Simulation summary

Crystal	Symmetry	Case	Functional	Remark	Result	lab value
monoclinic MgHgZnS3	Cm	-	r²SCAN	-	electron band mass 0.20 mₑ	-
tetragonal CuIn4AlSe8	P-42m	-	r2SCAN+D3(BJ)-ATM	doubtful	directional harmonic mean hole mass ⟨1/mh*⟩⁻¹ 1.577 mₑ	-
hexagonal MoVSe4	P-6m2	-	r2SCAN+rVV10	-	cell volume per atom 21 A^3/atom	-
orthorhombic SnSeS	I212121	-	GGA-PBEsol	-	static εr 12	-
monoclinic HfZnIn2	C2/m	-	GGA-PBEsol	-	calculated band gap 0.0 eV	-
SnHf2S2Se4	C2	-	r2SCAN+D3(BJ)	-	crystal density 6.305 g/cm3; nearest-neighbor distance averaged over all atoms 2.604 Å; a 6.454 Å; length of lattice vector b 11.26 Å; c-axis length 6.202 Å; interaxial angle β in the conventional cell 90.02 °	-
trigonal Ga5Al3TeSe7	P3m1	-0.75% biaxial strain in the (0001) plane	rVV10	-	frequency of the lowest Γ-point optical mode (negative values denote imaginary frequencies) 12.42 cm^-1	-
Hf2Pd	I4/mmm	-	HSE	-	calculated band gap 0.0 eV	-
orthorhombic Ti3Mo5	Cmmm	-	r2SCAN+SOC	-	electronic DOS in a window of about ±0.2 eV centered on the Fermi energy 1.237 states/eV per atom	-
tetragonal Rh5Ni	P4/mmm	-2% uniaxial strain along [001]	r²SCAN	-	electronic DOS in a window of about ±0.2 eV centered on the Fermi energy 1.302 states/eV per atom; E_strain 4.128 meV per atom; applied uniaxial stress (σ > 0 for tension) -5.178 GPa	-
trigonal Y2AlGaW2O12	P-3	on the lattice of Sc2AlGaW2O12	r2SCAN+D3(BJ)-ATM	-	average electronic part of the relative permittivity 4.541; polarization-averaged long-wavelength refractive index 2.131; birefringence n∥ − n⊥ relative to the optic axis -0.059	-
Li2TaNb5O16	P1	-	r²SCAN	-	enthalpy of formation -2.9 eV atom⁻¹	-
t-hafnia	-	-3.6% biaxial strain in the (001) plane, other dimensions held	SCAN	-	calculated band gap 5.1 eV	unstrained HfO2 (phase not stated): band gap 6.07 eV
cubic AuZn3	Pm-3m	on the lattice of AuNi3	HSE	without LO-TO splitting	highest-frequency Γ mode without LO–TO splitting 262 cm^-1	-
tetragonal CaSnTe2	P4/mmm	-3% biaxial strain in the (001) plane	r²SCAN	-	out-of-plane strain normal to (001) 0.626 %	-
RhIn2	Cmc21	+3% uniaxial strain along [001]	MS-B86bl	-	electronic DOS in a window of about ±0.2 eV centered on the Fermi energy 0.373 states/eV per atom	-